Computed values

[r²SCAN] Li₄F₃ in R3̄m: bulk modulus = 51 GPa